First-principles data

crystal & space group & system & theory & remark & conduction-band effective mass [m₀] \\
\hline
YGe2NbO8 & I-4, #82 & -2% [100] uniaxial strain & GGA-PBEsol & doubtful: the k-points may have missed a band edge, or a crossing of bands & 1.98 \\